Simulation summary

Q: What does r2SCAN give for interstitial He at the intrinsic stacking fault on (111) in GaSb (F-43m) (charge 0)?
A: The Q_Bader(He), lowest-energy fault site is -0.06 e, the d_NN(He), lowest-energy fault site is 2.807 Å, the net atomic charge of He from Bader analysis, far from the fault is -0.07 e, the distance between He and its closest neighboring atom, far from the fault is 2.696 Å and the relaxation volume at a bulk-like site far from the fault plane is 4.4 Å³.

Q: What does r2SCAN give for interstitial He at the (111) extrinsic stacking fault in SiC (F-43m, no. 216) (q = 0)?
A: The net Bader charge on He at the most stable site in or next to the fault is -0.10 e, the separation between helium and its closest atom at the energetically preferred site within or adjacent to the fault is 2.012 Å, the net atomic charge of He from Bader analysis, far from the fault is -0.12 e, the distance between He and its closest neighboring atom, far from the fault is 1.945 Å and the relaxation volume at a bulk-like site far from the fault plane is 3.9 Å³.

Task: estimate the r2SCAN+rVV10 result for one He atom in amorphous Si4O5N2 network (energetically preferred site in one glass model, centered 2.82 Å from the nearest atom of the unperturbed network, closest approach He–O at 2.83 Å, guest at rest) (remark: a learned potential made the glass).
Answer: He Bader charge -0.01 e, maximum displacement magnitude among the glass matrix atoms 0.01 Å and deformation energy of the glass 0.00 eV

Task: estimate the r2SCAN+rVV10 result for one He atom in SiO2 (amorphous, Si:OH = 6:1, model formula Si36O75H6) (energetically preferred site in one glass model, centered 3.04 Å from the nearest atom of the unperturbed network, closest approach He–O at 3.05 Å, guest at rest) (remark: the glass is a bond-switching model).
Answer: He Bader charge -0.01 e, maximum displacement magnitude among the glass matrix atoms 0.01 Å and deformation energy of the glass 0.00 eV

Q: What does r2SCAN give for (111) cleavage with He occupying interstitial sites on the fracture plane in Cu (Fm-3m, no. 225) (He in the uncleaved crystal, He areal density 4.52 nm⁻², i.e. 1 per 4 primitive 2D cells, uncharged cell, interlayer spacing 2.06 Å at the cut) (remark: the guests' form in the crystal is probably only metastable)?
A: The Bader charge on He is -0.10 e, the minimum He-Cu distance is 1.71 Å and the expansion perpendicular to the sheet is 0.48 Å.

Q: What does r2SCAN+rVV10 give for one He atom in hydrogenated amorphous carbon (a-C:H) with 36% H (modelled as C96H54) (at one cell's lowest site, centred 2.92 Å from the nearest atom of the undisturbed glass, closest contact He to H 2.92 Å, at rest) (remark: the glass is a bond-switching model)?
A: The He Bader charge is -0.01 e, the maximum displacement magnitude among the glass matrix atoms is 0.01 Å and the deformation energy of the glass is 0.00 eV.

Q: What does r2SCAN+rVV10 give for one He atom in F-doped silicon oxide (SiOF) with 7 at.% F (amorphous Si36F8O68 model) (energetically preferred site in one glass model, centered 3.17 Å from the nearest atom of the unperturbed network, closest approach He–O at 3.18 Å, guest at rest) (remark: the glass is a bond-switching model)?
A: The He Bader charge is -0.01 e, the maximum displacement magnitude among the glass matrix atoms is 0.01 Å and the deformation energy of the glass is 0.00 eV.

Task: estimate the r2SCAN+rVV10 result for one He atom in amorphous Ga2O3 (at one cell's bottleneck, in a ring of 5 Ga and 5 O atoms, centred 1.52 Å from the nearest atom of the undisturbed glass, closest contact He to O 1.98 Å, at the transition state) (remark: a learned potential made the glass).
Answer: He Bader charge -0.05 e, maximum displacement magnitude among the glass matrix atoms 0.49 Å and deformation energy of the glass 0.58 eV

Task: estimate the r2SCAN+rVV10 result for one He atom in amorphous sp²-bonded BN (at one cell's bottleneck, in a ring of 7 B and 7 N atoms, centred 2.01 Å from the nearest atom of the undisturbed glass, closest contact He to N 2.16 Å, at the transition state) (remark: the glass is a bond-switching model).
Answer: He Bader charge -0.05 e, maximum displacement magnitude among the glass matrix atoms 0.19 Å and deformation energy of the glass 0.20 eV

Q: What does r2SCAN give for (10-10) cleavage with He occupying interstitial sites on the fracture plane in AlN (P63mc, no. 186) (wurtzite, 1.62 He atoms/nm² (1 per 4 primitive surface cells), charge-neutral supercell, cleavage across an interlayer spacing of 1.79 Å, both faces terminated by Al and N, He in the bulk before cleavage)?
A: The Bader charge on He is -0.11 e, the minimum He-Al distance is 1.991 Å and the expansion perpendicular to the sheet is 0.03 Å.

Q: What does r2SCAN+rVV10 give for one He atom in OSG (SiCOH) with one methyl group per three Si atoms (modeled as Si30C10O55H30) (energetically preferred site in one glass model, centered 2.74 Å from the nearest atom of the unperturbed network, closest approach He–H at 2.76 Å, guest at rest) (remark: the glass is a bond-switching model)?
A: The He Bader charge is -0.01 e, the maximum displacement magnitude among the glass matrix atoms is 0.04 Å and the deformation energy of the glass is 0.00 eV.

Q: What does r2SCAN (VASP) give for He in an interstitial site at the coherent twin boundary with (111) twin plane in Si (Fd-3m, no. 227) (q = 0)?
A: The Q_Bader(He), lowest-energy fault site is -0.1 e, the closest helium–silicon contact at the energetically preferred site inside the fault is 2.555 Å, the net atomic charge of He from Bader analysis, far from the fault is -0.1 e, the shortest nearest-neighbour distance d(He–Si) at a site remote from the fault is 2.402 Å and the relaxation volume at a bulk-like site far from the fault plane is 4.2 Å³.

Task: estimate the r2SCAN result for the bound He–vacancy pair, with the vacancy on the Al site, in Al3Sc (Pm-3m, no. 221) (He adjacent to 8 Al and 4 Sc).
Answer: Bader charge on He -0.12 e and Bader atomic volume of helium 6.6 Å³

Task: estimate the r2SCAN+rVV10 result for one He atom in porous organosilicate glass (SiCOH) with two methyl groups to three Si (modelled as Si27C18O45H54) (at one cell's bottleneck, centred 3.19 Å from the nearest atom of the undisturbed glass, closest contact He to H 3.22 Å, at the transition state) (remark: the glass is a bond-switching model).
Answer: He Bader charge 0.00 e, maximum displacement magnitude among the glass matrix atoms 0.04 Å and deformation energy of the glass 0.00 eV

Task: estimate the r2SCAN+rVV10 result for one He atom in amorphous HfSiO4 (at one cell's lowest site, centred 3.15 Å from the nearest atom of the undisturbed glass, closest contact He to O 3.15 Å, at rest) (remark: a learned potential made the glass).
Answer: He Bader charge -0.01 e, maximum displacement magnitude among the glass matrix atoms 0.02 Å and deformation energy of the glass 0.00 eV

Task: estimate the r2SCAN+rVV10 result for one He atom in amorphous SiOCN with 11% H (modelled as Si40O40N18C10H14) (at one cell's lowest site, centred 2.91 Å from the nearest atom of the undisturbed glass, closest contact He to H 2.92 Å, at rest) (remark: the glass is a bond-switching model).
Answer: He Bader charge -0.01 e, maximum displacement magnitude among the glass matrix atoms 0.01 Å and deformation energy of the glass 0.00 eV